First-principles data

When an In dopant on a Ga site paired with a Mg dopant on a Ga site (In_Ga–Mg_Ga) in monoclinic gallium(III) oxide (charge -1, on the Ga site with 6 O at 1.94 to 2.07 Å) is calculated with r2SCAN (remark: such values missed their lab check, which had only other elements), the ΔEB(Ga 2p) relative to the perfect crystal (initial state, mean of 2 atoms 2.7 Å from the defect centre) is -0.50 eV, the initial-state Ga 2p core-level shift ΔEB with respect to the perfect crystal for the atom at 4.0 Å from the defect centre is -0.50 eV and the initial-state Ga 2p core-level shift ΔEB with respect to the perfect crystal for the atom at 4.1 Å from the defect centre is -0.32 eV.